{"formula": "ScAuO2", "sg": "R-3m", "xc": "mBJ", "hole mass (harmonic mean over directions) [m_e]": 0.500}
{"formula": "hexagonal LaCuO₂", "sg": "P6₃/mmc", "xc": "AM05", "shear modulus (Hill average) [GPa]": 27.68, "Young's modulus (Hill average) [GPa]": 76.47, "elastic constant C11 [GPa]": 164.1, "elastic constant C12 [GPa]": 69.87, "elastic constant C13 [GPa]": 75.10}
{"formula": "monoclinic Rb₂HfCl₂I₄", "sg": "C2/m", "xc": "r2SCAN", "hole mass (harmonic mean over directions) [m_e]": 1.308}
{"formula": "HgSe", "sg": "Pnma", "case": "-2.25% biaxial strain in the (100) plane, other dimensions held", "xc": "PET-OMAD-S+D3(BJ) (machine-learned potential)", "remark": "doubtful: it relaxed to a cell whose proportions differ from the given one's by over 8%", "energy relative to the unstrained cell [meV/atom]": 8.001, "mean in-plane stress, positive in tension [GPa]": -2.412}
{"formula": "orthorhombic TiAuZnGa", "sg": "Pmmm", "xc": "r2SCAN", "formation energy [eV/atom]": -0.38}
{"formula": "rhombohedral Ga₃Al₂P₄N", "sg": "R3m", "xc": "LC-ωPBE", "calculated band gap [eV]": 5.03}
{"formula": "tetragonal TaNiCu₂", "sg": "P4/mmm", "xc": "r2SCAN", "resistivity times mean free path, ρλ (in the basal plane) [10⁻¹⁶ Ω m²]": 7.792, "resistivity times mean free path, ρλ (along c) [10⁻¹⁶ Ω m²]": 16.10}
{"formula": "Mg2ZnCdS4", "sg": "I-4", "xc": "LDA+U", "mean electronic relative permittivity": 5.061, "long-wavelength refractive index (mean over directions)": 2.250, "birefringence (extraordinary less ordinary index)": 0.012}